First-principles data

Formula; System; Theory; Remark; Result
clean NiAl(110) surface; "reaction Ru(dmbd)(CO)3 → C9H9O3Ru* + H* (by C-H scission; Ru(dmbd)(CO)3 = tricarbonyl(2,3-dimethylbutadiene)ruthenium), 0.92 nm² cell"; optB88-vdW//r2SCAN+rVV10; "not checked against measurements; other bonds change too"; reaction energy (from the separated reactants to the adsorbed products) -0.78 eV
clean TiN(100) surface; "reaction [C6H6N]* + WCl5 → Cl* + [C6H6N]WCl4 at a full inhibitor layer of aniline (bound by aniline → C6H6N* + ½ H2; 4.5 per nm²), 1.78 nm² cell, gas at 10 Pa"; transition-state theory on optB88-vdW//r2SCAN+rVV10; "not checked against measurements; from a constrained structure, not a true saddle; the top may be a constrained point on the way into the layer; with estimated vibrations"; log10 of the reaction probability per collision (400 °C) -15.3
hydrogen-terminated silicon (110) surface with one H atom on each topmost Si; reaction MoCl5 → MoCl5* (in which the surface's Si-Si bond parts), 1.25 nm² cell; HSE06-D3(BJ)//r2SCAN+rVV10; not checked against measurements; reaction energy (from the separated reactants to the adsorbed products) -0.40 eV
amorphous SiO2 with 4.1 OH per nm²; "Co(CO)3(NO) adsorbed on a full inhibitor layer of (dimethylamino)trimethylsilane (bound by SiMe3(NMe2) + H* → SiC3H9* + C2H7N; 2.8 per nm²), less one molecule per cell,, 1.45 nm² cell"; transition-state theory on ωB97M-V//r2SCAN+rVV10; "not checked against measurements; its electronic state is in doubt; one patch of a glass that a learned potential made; the slab has a lower form; with estimated vibrations"; "Arrhenius activation energy of molecular desorption (250 °C) 0.51 eV; log10 of the rate constant of molecular desorption in s⁻¹ (150 °C) 10.7; log10 of the rate constant of molecular desorption in s⁻¹ (250 °C) 11.9; log10 of the rate constant of molecular desorption in s⁻¹ (350 °C) 12.6"
amorphous Si2N2O (1.7 NH2/nm², 3.4 OH/nm², 3.4 NH/nm²); "reaction O-H* + Hf(NMe2)4 → O-Hf(NMe2)3* + HNMe2 (Hf(NMe2)4 = tetrakis(dimethylamido)hafnium) at a full inhibitor layer of (dimethylamino)trimethylsilane (bound by SiMe3(NMe2) + H* → SiC3H9* + C2H7N; 2.5 per nm²), less one molecule per cell,, 1.18 nm² cell, gas at 10 Pa"; transition-state theory on ωB97M-V//r2SCAN+rVV10; "not checked against measurements; its edge-sharing tetrahedra may be unusually reactive; one patch of a glass that a learned potential made; the slab has a lower form; with estimated vibrations"; "log10 of the net rate per site in s⁻¹, ignoring competing reactions (150 °C) -1.7; log10 of the net rate per site in s⁻¹, ignoring competing reactions (250 °C) -2.7; log10 of the net rate per site in s⁻¹, ignoring competing reactions (350 °C) -3.3"
amorphous InGaZnO4 surface with an OH density of 6.9 nm⁻²; "reaction Hf(MeCp)2Me(OMe) → Hf(MeCp)2(OMe)* + Me* (with one of the surface's OH pulled off it and onto the Hf in the product's settled form, so that the unit has no bond to the surface; Hf(MeCp)2Me(OMe) = methoxo(methyl)bis(methylcyclopentadienyl)hafnium), 1.16 nm² cell, gas at 10 Pa"; transition-state theory on r2SCAN+rVV10; "this method missed its lab check on sticking probabilities; a product has no bond to the surface, and might desorb; one patch of a glass that a learned potential made; the product can fall back, so it assumes a further step that takes 1 s; the slab has a lower form; with estimated vibrations"; "log10 of the net rate per site in s⁻¹, ignoring competing reactions (150 °C) 4.1; log10 of the net rate per site in s⁻¹, ignoring competing reactions (250 °C) 3.3; log10 of the net rate per site in s⁻¹, ignoring competing reactions (350 °C) 0.7; log10 of the net rate per site in s⁻¹, ignoring competing reactions (450 °C) -2.0"
bare amorphous HfO2; "tetrakis(dimethylamido)hafnium adsorbed on a full inhibitor layer of (dimethylamino)trimethylsilane (bound by SiMe3(NMe2) → SiC3H9* + C2H6N*; 0.8 per nm²), 1.19 nm² cell"; optB88-vdW//r2SCAN+rVV10; "not checked against measurements; one patch of a glass that a learned potential made"; molecular adsorption energy (negative if bound) -1.94 eV
amorphous Si3N4 with 4.3 NH2 and 4.3 NH per nm²; "reaction [C8H17O3P]H* + HfCp(NMe2)3 → [C8H17O3P]Hf(C5H5)(NMe2)2* + HNMe2 (HfCp(NMe2)3 = (cyclopentadienyl)tris(dimethylamido)hafnium) at a full inhibitor layer of octylphosphonic acid (bound by OctPO3H2 + NH2* → PC8H18O3* + NH3; 4.3 per nm²), less one molecule per cell,, 1.16 nm² cell"; ωB97M-V//r2SCAN+rVV10; "not checked against measurements; its edge-sharing tetrahedra may be unusually reactive; one patch of a glass that a learned potential made; the reference layer relaxed to a lower form; the slab has a lower form"; "transition-state energy (relative to the separated reactants) 0.42 eV; activation barrier (from the adsorbed state) 1.27 eV; reaction energy (from the separated reactants to the adsorbed products) -1.20 eV; reaction energy (from the separated reactants to the separated products) -0.17 eV"
clean Cu(111) surface; "reaction [C4H10O3Si]H* + RuO4 → [C4H10O3Si]ORuO2(OH)* at a full inhibitor layer of butyltrihydroxysilane (bound by Si(nBu)(OH)3 → SiC4H11O3* + ½ H2; 5.4 per nm²), 1.48 nm² cell, gas at 10 Pa"; transition-state theory on r2SCAN+rVV10; "not checked against measurements; the reference layer relaxed to a lower form; with estimated vibrations"; "Arrhenius activation energy of the reaction from the adsorbed state (250 °C) 1.22 eV; log10 of the prefactor of the reaction from the adsorbed state in s⁻¹ (250 °C) 11.6; log10 of the rate constant of the reaction from the adsorbed state in s⁻¹ (250 °C) -0.2; log10 of the reverse rate constant in s⁻¹ (250 °C) -4.1; log10 of the reaction probability per collision (250 °C) -11.1"
bare Rh(111); full inhibitor layer of butanethiol (bound by BuSH → C4H9S* + ½ H2), 0.99 nm² cell, 7.0 molecules per nm²; optB88-vdW//r2SCAN+rVV10; "r2SCAN+rVV10 missed its lab check on layers' densities and losses; its electronic state is in doubt"; mean reaction energy per molecule -1.72 eV
model Ru native oxide: disordered RuO2 overlayer on Ru(0001), 3.8 OH per nm²; "reaction O-H* + Ru(tmm)(CO)3 → O-Ru(CO)3(tmm·H)* (Ru(tmm)(CO)3 = tricarbonyl(trimethylenemethane)ruthenium) at a full inhibitor layer of pyridine (bound by pyridine → pyridine*; 1.9 per nm²), less one molecule per cell,, 1.57 nm² cell, gas at 10 Pa"; transition-state theory on optB88-vdW//r2SCAN+rVV10; "not checked against measurements; from a constrained structure, not a true saddle; its electronic state is in doubt; one patch of a glass that a learned potential made; other bonds change too; the product can fall back, so it assumes a further step that takes 1 s; the true top may be higher; with estimated vibrations"; "log10 of the net rate per site in s⁻¹, ignoring competing reactions (150 °C) 0.0; log10 of the net rate per site in s⁻¹, ignoring competing reactions (250 °C) -2.4; log10 of the net rate per site in s⁻¹, ignoring competing reactions (350 °C) -4.3"
Ge(100)-(2×1) with H-Ge-Ge-H surface dimers (one H per dimer atom); tetrakis(dimethylamido)hafnium adsorbed, 1.28 nm² cell, gas at 10 Pa; transition-state theory on ωB97M-V//r2SCAN+rVV10; not checked against measurements; log10 of the equilibrium fractional coverage by the intact molecule, ignoring reactions (250 °C) -8.1
Cu2O(100) with 5.6 bridging OH per nm² (a model of copper's native oxide), carrying the product of O-H* + Ru(dmpd)2 → O-Ru(dmpd)* + Hdmpd; reaction Ru(dmpd)* + H2 → RuH(dmpd)* + H* (with that H on an atom that held the fragment), 1.43 nm² cell; rev-vdW-DF2//r2SCAN+rVV10; "not checked against measurements; the precursor's own reaction is doubtful; the reference surface relaxed to a lower form"; reaction energy (from the separated reactants to the adsorbed products, with the surface annealed) -0.22 eV
clean W(110) surface; "reaction [C4H9S]* + HfCpCl3 → Cl* + [C4H9S]Hf(C5H5)Cl2 (HfCpCl3 = trichloro(cyclopentadienyl)hafnium) at a full inhibitor layer of butanethiol (bound by BuSH → C4H9S* + ½ H2; 6.1 per nm²), less one molecule per cell,, 1.48 nm² cell, gas at 10 Pa"; transition-state theory on optB88-vdW//r2SCAN+rVV10; "not checked against measurements; from a constrained structure, not a true saddle; the reference layer relaxed to a lower form; the separated products may be too high; with estimated vibrations"; "log10 of the net rate per site in s⁻¹, ignoring competing reactions (150 °C) -18.1; log10 of the net rate per site in s⁻¹, ignoring competing reactions (250 °C) -15.0; log10 of the net rate per site in s⁻¹, ignoring competing reactions (350 °C) -12.8"
clean Mo(110) surface; reaction Ru(cymene)(chd) → Ru(chd)* + cymene* (Ru(cymene)(chd) = (1,3-cyclohexadiene)(p-cymene)ruthenium), 1.12 nm² cell; rev-vdW-DF2//r2SCAN+rVV10; "r2SCAN+rVV10 missed its lab check on barriers; a higher saddle may lie on the way; crowded by its periodic images"; transition-state energy (relative to the separated reactants) -2.39 eV
adsorbate-free amorphous Al2O3; "reaction [C6H6N]* + HfCl4 → Cl* + [C6H6N]HfCl3 at a full inhibitor layer of aniline (bound by aniline → C6H6N* + H*; 2.7 per nm²), less one molecule per cell,, 1.11 nm² cell, gas at 10 Pa"; transition-state theory on r2SCAN+rVV10; "not checked against measurements; from a constrained structure, not a true saddle; one patch of a glass that a learned potential made; the products lie above the transition state; with estimated vibrations"; "log10 of the prefactor of the reaction from the adsorbed state in s⁻¹ (250 °C) 13.1; log10 of the rate constant of the reaction from the adsorbed state in s⁻¹ (250 °C) -3.0"